Computed values

Compound; Symmetry; System; Method; Remark; Result
K2NiF4-type dicalcium germanate; -; -; r2SCAN meta-GGA; -; "nearest neighbours (Ge–O) 1.87 Å; nearest neighbours (Ca–O) 2.26 Å"
TiFe₆Ge₆; P6/mmm, no. 191; dilute P dopant; r2SCAN meta-GGA; "it replaces Ge; with a chemical potential of 0.0 eV for the replaced atom"; heat of solution from its element -0.39 eV
monoclinic hafnium dioxide; P2₁/c, no. 14; pair made of an yttrium atom occupying a hafnium lattice site and an yttrium atom occupying a hafnium lattice site; HSE06 hybrid DFT; the host may rearrange around Y_Hf–Y_Hf(+1); "transition level above valence band (+1/0) 0.34 eV; transition level below conduction band (+1/0) 5.35 eV"
monoclinic As2Se3; P21/c; Se vacancy, site 4e at 0.13 0.62 0.6, in the growth that favours it most; r2SCAN+rVV10 with HSE06 band edges; further charges may be stable; "formation energy with Fermi level at valence band top (charge +2) 0.28 eV; formation energy with Fermi level at valence band top (charge +1) 0.82 eV; formation energy with Fermi level at valence band top (charge 0) 0.72 eV; formation energy with Fermi level at valence band top (charge -1) 2.41 eV; formation energy with Fermi level at valence band top (charge -2) 4.78 eV"
Fe₅Si₃; Im-3m, no. 229; (110)-oriented surface, outermost layer Fe₃Si, subsurface Fe₂Si₂ and, on the other side, outermost layer Fe₂Si₂, subsurface Fe₃Si; r2SCAN meta-GGA; -; "mean surface energy 2.02 J/m²; mean tensile surface stress averaged over directions 1.4 N/m"
Ba₂Sn; Pnma, no. 62; tin self-interstitial; HSE06 hybrid DFT; further charges may be stable; "transition level above valence band (+1/0) 0.21 eV; transition level below conduction band (+1/0) 0.15 eV"
YGG; Ia-3d, no. 230; -; r2SCAN with HSE06 band edges; -; "p type limit above valence band 0.99 eV; n type limit below conduction band 0.06 eV"
Hf2ZrC3; P-3m1; -; r2SCAN meta-GGA; -; volume 12.7 Å³ per atom